Compound  Symmetry  Theory  Remark  Highest zone-center phonon [cm-1]
titanium platinum silicide (TiPtSi<sub>2</sub>)  Pmn2<sub>1</sub>  PET-MAD-S 1.6 (machine-learned potential)  without LO-TO splitting  376